DFT results

## Cu16ZnGa15Se16S15I [P1]
r²SCANh results
calculated VBM–CBM gap: 1.61 eV

## Si₂₉S [I4̄]
DFT (r2SCAN) results
calculated VBM–CBM gap: 0.00 eV

## Gd₄Si₃O₁₂ [I4̄3d]
hybrid DFT (HSE06) results
calculated VBM–CBM gap: 6.07 eV

## Cs₄TaIn₅P₈ (cesium tantalum indium phosphide) [I222]
hybrid DFT (HSE06) results
calculated VBM–CBM gap: 1.88 eV